First-principles data

When the monoclinic CrSrO4 (011) surface (terminated by O over O and Sr, from the bulk band edges) is calculated with r²SCAN, the valence band maximum below the vacuum level is 7.55 eV.
We ran r²SCAN on the (100) surface of Fe2CrSi in Fm-3m (ending in 2 Fe over CrSi, from the bulk band edges) and found that its valence band maximum below the vacuum level is 4.43 eV.
When the CdNa2Cl4 (010) surface in Pbam, No. 55 (terminated by Cl over Cd, from the bulk band edges) is calculated with HSE, the valence band maximum below the vacuum level is 8.31 eV.
When the C6H2Cl4InN2S4 (110) surface in Cmcm, No. 63 (terminated by Cl (out of N2H2Cl) over 2 Cl (out of S2Cl2), In, 2 S (out of S2Cl2), N2H2 (out of N2H2Cl) and C4Cl, from the bulk band edges) is calculated with HSE, the valence band maximum below the vacuum level is 6.94 eV.
We ran HSE on the (10-1) surface of Mg3ZnO4 in Cm (ending in Mg2O2 over MgZnO2, from the bulk band edges) and found that its valence band maximum below the vacuum level is 6.43 eV.
When the AuBaSbTe3 (11-1) surface in P2_1/m, No. 11 (terminated by Te over Ba, from the bulk band edges) is calculated with HSE, the valence band maximum below the vacuum level is 4.18 eV.
We ran r2SCAN+rVV10 on the AlInCl4 (210) surface in Pnma, No. 62 (terminated by Cl over Cl and Cl, from the bulk band edges) and found that its valence band maximum below the vacuum level is 7.08 eV.
When the TiZnN2 (010) surface in Pna2_1, No. 33 (terminated by TiZnN2 over TiZnN2, pattern: 1 of 2 that end so, from the bulk band edges) is calculated with HSE, the valence band maximum below the vacuum level is 5.31 eV.
When the Na2BaMgP2O8 (01-12) surface in P-3, No. 147 (terminated by O over NaO, from the bulk band edges) is calculated with HSE, the valence band maximum below the vacuum level is 7.76 eV.
We ran r²SCAN on the (100) surface of Sr-åkermanite (Sr2MgSi2O7) in P-421m (ending in O over Sr, from the bulk band edges) and found that its valence band maximum below the vacuum level is 7.35 eV.
We ran r²SCAN on the AlAs (110) surface (terminated by AlAs over AlAs, from the bulk band edges) and found that its valence band maximum below the vacuum level is 5.59 eV. When AlAs (F-43m) is measured, the ionisation energy is 6 eV.
We ran r2SCAN+rVV10 on the C10H8CoN6O4S2 (100) surface in P-1, No. 2 (terminated by H over CO (out of CH2O) and H, from the bulk band edges) and found that its valence band maximum below the vacuum level is 4.58 eV.
We ran HSE on the thortveitite-type Mg2As2O7 (110) surface in C2/m, No. 12 (terminated by 2 O over Mg, from the bulk band edges) and found that its valence band maximum below the vacuum level is 8.94 eV.
We ran r²SCAN on the ZrSi2O6 (100) surface in C2/c, No. 15 (terminated by 2 O over Si and O, from the bulk band edges) and found that its valence band maximum below the vacuum level is 8.76 eV.
When the Ag2SO3 (010) surface in P2_1/c, No. 14 (terminated by Ag over Ag and O, from the bulk band edges) is calculated with HSE, the valence band maximum below the vacuum level is 5.75 eV.
When the wurtzite CuH (11-20) surface (terminated by CuH over CuH, from the bulk band edges) is calculated with HSE, the valence band maximum below the vacuum level is 4.98 eV.
We ran r²SCAN on the Hf2MgO5 (001) surface in Cmcm, No. 63 (terminated by O over HfO, from the bulk band edges) and found that its valence band maximum below the vacuum level is 6.72 eV.
When the (210) surface of KPO2F2 in Pnma (ending in F over OF, from the bulk band edges) is calculated with r²SCAN, the valence band maximum below the vacuum level is 7.70 eV.
We ran r²SCAN on the gamma-MnP4 (110) surface (terminated by P over P and MnP, from the bulk band edges) and found that its valence band maximum below the vacuum level is 5.10 eV.
We ran HSE on the NiYSb (111) surface in F-43m, No. 216 (terminated by Y over Ni, from the bulk band edges) and found that its valence band maximum below the vacuum level is 3.23 eV.
When the NpP4S12 (110) surface in I4_1/a, No. 88 (terminated by S over 2 S, S, P, P and S, from the bulk band edges) is calculated with HSE, the valence band maximum below the vacuum level is 7.12 eV.
When the CaCTeO5 (011) surface in Pbca, No. 61 (terminated by Ca over CaTeO, from the bulk band edges) is calculated with HSE, the valence band maximum below the vacuum level is 6.40 eV.
We ran HSE on the Ta2ZnO6 (001) surface in Pbcn, No. 60 (terminated by 2 O over O, from the bulk band edges) and found that its valence band maximum below the vacuum level is 8.75 eV.
When the ZnCaO2 (101) surface in Pnma, No. 62 (terminated by Zn over O, from the bulk band edges) is calculated with HSE, the valence band maximum below the vacuum level is 5.18 eV.